Simulation summary

According to B2GP-PLYP-D3(BJ)//ωB97X-D3(BJ), the gas-phase dissociative electron attachment e⁻ + MeCpH → MeCp + H⁻ (parent molecule: 1-methylcyclopentadiene) (remark: not checked against measurements) has a thermochemical threshold at 0 K of 2.84 eV.